First-principles data

With DFT (r2SCAN), we obtain for Cu2ZnPbSe4 (space group I-42m) a density of 6.210 g/cm³, a mean distance to the nearest neighbour of 2.456 Å, a lattice constant a of 5.787 Å, a lattice constant c of 11.43 Å and a mean distance from the Pb site to its 4 nearest neighbours of 2.731 Å.

Calculations on monoclinic Li2TlAlSe2S2 (space group C2, monoclinic) with hybrid DFT (HSE06) yield a density of 4.202 g/cm³, a mean distance to the nearest neighbour of 2.374 Å, a lattice constant a of 12.97 Å, a lattice constant b of 5.614 Å, a lattice constant c of 5.602 Å and a β of the conventional cell of 115.1 °.

Calculations on tetragonal LaEuPo2 (space group P4/mmm, tetragonal) with DFT (PBEsol) yield a density of 8.409 g/cm³, a mean distance to the nearest neighbour of 3.270 Å, a mean distance from Eu to its 6 nearest neighbours of 3.271 Å and a mean distance from La to its 6 nearest neighbours of 3.271 Å.

With DFT (r2SCAN), we obtain for CaAl2Si2-type BaMg2As2 a density of 4.136 g/cm³, a mean distance to the nearest neighbour of 2.829 Å, a lattice constant a of 4.480 Å, a lattice constant c of 7.756 Å and a mean distance from the As site to its 4 nearest neighbours of 2.705 Å.

With DFT (PBEsol), we obtain for Ti6Ru2ZnCd3 (space group I4mm) a density of 7.607 g/cm³, a mean distance to the nearest neighbour of 2.720 Å, a lattice constant a of 4.345 Å, a lattice constant c of 20.62 Å, a mean distance from Zn to its 8 nearest neighbours of 2.798 Å and a mean distance from Cd to its 8 nearest neighbours of 2.865 Å.

With DFT (r2SCAN), we obtain for YTiS (space group P4/nmm) a density of 4.494 g/cm³, a mean distance to the nearest neighbour of 2.617 Å, a lattice constant a of 3.800 Å, a lattice constant c of 8.639 Å and a mean distance from the S site to its 6 nearest neighbours of 2.719 Å.

Calculations on TaIr3 (space group P63/mmc) with DFT (r2SCAN) yield a density of 21.24 g/cm³, a mean distance to the nearest neighbour of 2.735 Å, a lattice constant a of 5.540 Å, a lattice constant c of 4.456 Å and a mean distance from the Ir site to its 12 nearest neighbours of 2.754 Å. When TaIr3 (Pm-3m) is measured, the density is 20.6 g/cm³ (approximate).

With DFT (r2SCAN), we obtain for Ga2TeS (space group R3m) a density of 5.619 g/cm³, a mean distance to the nearest neighbour of 2.720 Å, a lattice constant a of 3.867 Å, a lattice constant c of 20.48 Å and a mean distance from the Ga site to its 3 nearest neighbours of 2.720 Å.

Calculations on orthorhombic Li2ZrGeN2O2 (space group Pmm2, orthorhombic) with DFT (r2SCAN) yield a density of 4.904 g/cm³, a mean distance to the nearest neighbour of 2.049 Å, a lattice constant a of 3.091 Å, a lattice constant b of 4.104 Å, a lattice constant c of 6.347 Å and a mean distance from Ge to its 6 nearest neighbours of 2.042 Å.

Calculations on triclinic GePb2Si2C4Sn (space group P1, triclinic) with DFT (r2SCAN) yield a density of 7.282 g/cm³, a mean distance to the nearest neighbour of 2.053 Å, a lattice constant a of 5.115 Å, a lattice constant b of 6.049 Å, a lattice constant c of 6.219 Å and a mean distance from Si to its 3 nearest neighbours of 1.922 Å.

Calculations on Zn3SeTe2 (space group P3m1) with DFT (r2SCAN) yield a density of 5.518 g/cm³, a mean distance to the nearest neighbour of 2.548 Å, a lattice constant a of 4.224 Å, a lattice constant c of 10.33 Å and a mean distance from the Zn site to its 4 nearest neighbours of 2.587 Å.

Calculations on cubic perovskite SrFeO3 (space group Pm-3m) (+4.5% uniaxial strain along [001]) with DFT (r2SCAN) yield a density of 5.555 g/cm³, a mean distance to the nearest neighbour of 2.070 Å, a shortest distance from Fe to its first shell of neighbours of 1.891 Å, a longest distance from Fe to its first shell of neighbours of 2.000 Å and a mean transverse strain of -1.169 %. In experiments on unstrained SrFeO3 (perovskite, Pm-3m), the density is 5.488 g/cm³ (from unit-cell volume).

With DFT (r2SCAN), we obtain for W3Ta (space group Pm-3n) a density of 18.24 g/cm³, a mean distance to the nearest neighbour of 2.630 Å, a lattice constant a of 5.109 Å and a mean distance from the Ta site to its 12 nearest neighbours of 2.856 Å.

With DFT (r2SCAN), we obtain for HfTiAl4 (space group F-43m) a density of 5.610 g/cm³, a mean distance to the nearest neighbour of 2.744 Å, a lattice constant a of 7.342 Å and a mean distance from the Ti site to its 16 nearest neighbours of 3.078 Å.

With DFT (r2SCAN), we obtain for orthorhombic YLuCo4Ge4 (space group Cmmm, orthorhombic) a density of 8.592 g/cm³, a mean distance to the nearest neighbour of 2.453 Å, a lattice constant a of 5.519 Å, a lattice constant b of 10.03 Å, a lattice constant c of 5.518 Å and a mean distance from Y to its 16 nearest neighbours of 3.110 Å.

With DFT (r2SCAN), we obtain for CoCd2O3 (space group Cc) (remark: not the ground state) a density of 6.302 g/cm³, a mean distance to the nearest neighbour of 2.035 Å, a lattice constant a of 5.987 Å, a lattice constant b of 10.41 Å, a lattice constant c of 5.936 Å and a β of the conventional cell of 109.0 °.